1. rock-salt titanium(III) nitride (space group Fm-3m): PET-OMat-S (machine-learned potential) maximum phonon frequency at Γ (simulation cell) 529.3 cm⁻¹
2. CsRb2KI4 (space group Cmmm): SOGGA11-X maximum phonon frequency at Γ (simulation cell) 105.7 cm⁻¹, mixing enthalpy with respect to Cmmm Rb3KI4 and Cmmm Cs3KI4 -0.839 meV/atom
3. S2 Se6 Sn2 Ti1 Zr1 (space group Cm): PET-MAD-S 1.6+D3(BJ) (machine-learned potential) maximum phonon frequency at Γ (simulation cell) 314.7 cm⁻¹
4. Rb6OTe2 (space group P-3m1): r2SCAN maximum phonon frequency at Γ (simulation cell) 261.6 cm⁻¹
5. barium metastannate (BaSnO3) (space group Cmcm): PBEsol maximum phonon frequency at Γ (simulation cell) 626.6 cm⁻¹
6. Al1 Ga2 In1 P1 Sb3 (space group Cm): r2SCAN maximum phonon frequency at Γ (simulation cell) 360.2 cm⁻¹, mixing enthalpy with respect to R3m InGa3PSb3 and R3m InAl3PSb3 1.893 meV/atom
7. SiGeS2Se2 (space group P1): PBE0 maximum phonon frequency at Γ (simulation cell) 538.3 cm⁻¹, mixing enthalpy with respect to Cc GeSSe and Cc SiSSe -4.010 meV/atom
8. Fe1 Pd2 Pt1 (space group Fmmm): EAM (force field) maximum phonon frequency at Γ (simulation cell) 236.9 cm⁻¹
9. Hg4 Mg1 O5 (space group I-4): r2SCAN maximum phonon frequency at Γ (simulation cell) 511.8 cm⁻¹
10. Al3 As2 Ga1 N1 P1 (space group Amm2): HSE06 maximum phonon frequency at Γ (simulation cell) 603.8 cm⁻¹, mixing enthalpy with respect to Amm2 Al3GaN2As2 and Amm2 Al3GaP2As2 87.43 meV/atom
11. rock-salt calcium monoselenide (space group Fm-3m): optB88-vdW maximum phonon frequency at Γ (simulation cell) 195.4 cm⁻¹
12. As2 Cs2 Na3 Rb1 (space group R-3m): r2SCAN maximum phonon frequency at Γ (simulation cell) 268.2 cm⁻¹
13. Mg1 Si4 Sr7 (space group P-43m): PET-OMat-S (machine-learned potential) maximum phonon frequency at Γ (simulation cell) 233.5 cm⁻¹
14. copper(II) cyanamide (CuCN2) (space group Cmcm), at the lattice parameters of NiCN2: HSE06 (remark: doubtful: the cells may be in different spin or electronic states, so their differences needn't come from the stated change) maximum phonon frequency at Γ (simulation cell) 2038 cm⁻¹
15. Cd5 Hg1 S6 (space group P1): rVV10 maximum phonon frequency at Γ (simulation cell) 301.7 cm⁻¹, mixing enthalpy with respect to P3221 HgS and P3221 CdS 4.784 meV/atom
16. As3 Ga1 In3 P1 (space group Pmm2): PBEsol maximum phonon frequency at Γ (simulation cell) 315.3 cm⁻¹, mixing enthalpy with respect to Pmm2 In3GaP4 and Pmm2 In3GaAs4 7.046 meV/atom